Calculated properties

At the r2SCAN+rVV10 level, RuO2 (I41/amd) shows an average DOS within approximately ±0.2 eV of the Fermi level of 0.617 states/eV per atom.
According to LDA, monoclinic CoNi3Ge2Si2 (Pm, No. 6) (under biaxial strain of +1.6% in the (010) plane, other dimensions fixed) has an average DOS within approximately ±0.2 eV of the Fermi level of 0.325 states/eV per atom.
According to PBEsol, Nb3V2N5 (Amm2) (+2% biaxial strain in the (100) plane, other dimensions held) has an average DOS within approximately ±0.2 eV of the Fermi level of 0.166 states/eV per atom, a ΔE vs. the undeformed cell of 18.69 meV atom⁻¹ and an avg. in-plane stress (+ = tension) of 14.98 GPa.
According to LDA, hexagonal ZrP (P63/mmc) has an average DOS within approximately ±0.2 eV of the Fermi level of 0.269 states/eV per atom.
At the PBE level, FeB-type TiSi (Pnma) (+1.5% uniaxial strain along [001]) shows an average DOS within approximately ±0.2 eV of the Fermi level of 0.329 states/eV per atom, a ΔE vs. the undeformed cell of 2.686 meV atom⁻¹ and a uniaxial tensile stress (negative in compression) of 3.923 GPa.
At the PBE level, orthorhombic Pd2Cu (Cmcm, No. 63) (under 8 GPa pressure) shows an average DOS within approximately ±0.2 eV of the Fermi level of 0.923 states/eV per atom.
According to vdW-DF, an atomically thin sheet of MoVS4 (ΔL/L_0 = +2% along the in-plane direction orthogonal to a shortest lattice vector, other dimensions clamped) has an average DOS within approximately ±0.2 eV of the Fermi level of 0.561 states/eV per atom, a ΔE vs. the undeformed cell of 3.881 meV atom⁻¹ and a σ_2D (uniaxial, tensile positive) of 1.960 N/m.
According to PBE, monoclinic Ni3Cd3Te4 (Pm, No. 6) has an average DOS within approximately ±0.2 eV of the Fermi level of 0.479 states/eV per atom.
According to PBEsol, rhombohedral TaW2N3 (R32, No. 155) (under biaxial strain of +3% in the (0001) plane, other dimensions fixed) has an average DOS within approximately ±0.2 eV of the Fermi level of 0.491 states/eV per atom, a ΔE vs. the undeformed cell of 46.30 meV atom⁻¹ and an avg. in-plane stress (+ = tension) of 22.54 GPa.
At the PBEsol level, ZrCo2 (Fd-3m) shows an average DOS within approximately ±0.2 eV of the Fermi level of 1.243 states/eV per atom.
According to PBE, tetragonal HfAgGa2 (P4/mmm, No. 123) (under biaxial strain of +3% in the (001) plane, other dimensions fixed) has an average DOS within approximately ±0.2 eV of the Fermi level of 0.361 states/eV per atom, an average Fermi velocity of 6.641 10⁵ m/s, a ΔE vs. the undeformed cell of 20.79 meV atom⁻¹ and an avg. in-plane stress (+ = tension) of 5.996 GPa.
According to PBEsol, B2 IrAl (remark: doubtful) has an average DOS within approximately ±0.2 eV of the Fermi level of 0.269 states/eV per atom.